DFT results

Formula, Theory, Remark, Result
orthorhombic MoO3(100)/spinel MgSc2S4(100) interface, r2SCAN+rVV10, -, work of interfacial separation 0.68 J m-2; shortest film–substrate distance 1.99 Å; interface dipole (ID) 1.55 eV
hexagonal WN(0001)/fcc Pd(111) interface, r2SCAN+rVV10, -, work of interfacial separation 6.17 J m-2; shortest film–substrate distance 2.70 Å; contact potential difference (CPD) 0.14 eV
P63mc GaN(11-20) on Ibam Na3AgO2(001), r2SCAN+rVV10, -, work of interfacial separation 1.60 J m-2; shortest film–substrate distance 1.92 Å; interface dipole (ID) 3.62 eV
I4/mcm CuAl2(110) on Fm-3m Li2O(111), r2SCAN+rVV10, this method failed a lab check: work of separation, work of interfacial separation 0.90 J m-2
L12 VIr3(110)/cubic La2Hf2O7(110) interface, r2SCAN+rVV10, this method failed a lab check: work of separation, work of interfacial separation 1.59 J m-2
tetragonal SnO2(101)/orthorhombic Te2SO7(110) interface, r2SCAN+rVV10, -, work of interfacial separation 1.06 J m-2; shortest film–substrate distance 1.99 Å; interface dipole (ID) -0.52 eV
trigonal SiTe2(0001)/hexagonal Ta4AlC3(0001) interface, r2SCAN+rVV10, -, work of interfacial separation 2.65 J m-2; shortest film–substrate distance 2.68 Å; contact potential difference (CPD) 0.00 eV
LaAlO3(10−10)–CoAl(110) interface, r2SCAN+rVV10, this method failed a lab check: a work of adhesion's change between two substrates, "work of separation (WoS) 1.02 J m-2; min(W_sep, 2γ_metal) 1.02 J m-2; equilibrium contact angle 128 °"